DFT results

We ran rev-vdW-DF2 on the reaction Ru(Me-amd)2* → Ru(Me-amd)* + Me-amd* on Ru(10-11) (Me-amd: N,N'-dimethylacetamidinate) (remark: this method puts whole depositions too far uphill) and found that its ΔE_rxn (species adsorbed separately) is 0.05 eV.

We ran optB88-vdW//rev-vdW-DF2 on the reaction Rh(CO)* → Rh* + CO* on Rh(111) precovered with 9.9 AlCl per nm² (1.01 nm² cell) (remark: this method puts whole depositions too far uphill; the surface itself rearranges; the layer rearranges into a higher form than its reference, and a lower one may exist; an adsorbed state may be short-lived) and found that its ΔE_rxn (species adsorbed separately) is 0.94 eV.